HSE06 predicts that the As_Si defect (5-fold site) in Zn4CaSi3 (No. 123) (doped with 16.7% arsenic) has a N(E) within ~0.4 eV of EF of 0.159 states/eV per atom.
rev-vdW-DF2 gives Sn7Ni3 (No. 229) (remark: doubtful) a N(E) within ~0.4 eV of EF of 0.504 states/eV per atom.
MS-B86bl predicts that the Cl_S defect (next to 2 Mo and 1 V) in VMo2ZrS8 (No. 25) (1-in-16 replacement) has a N(E) within ~0.4 eV of EF of 0.408 states/eV per atom.
OFR2 gives NbAuS3 (No. 63) a N(E) within ~0.4 eV of EF of 0.079 states/eV per atom.